With r²SCAN, we obtain for interstitial B paired with Al substituting for Mo in cubic Mo (Im-3m) (cell with 108 lattice sites, defect–defect distance 4.77 Å, 1 bridging host atom, B 6-fold coordinated to Mo) a minimum B-Mo distance of 1.99 angstrom.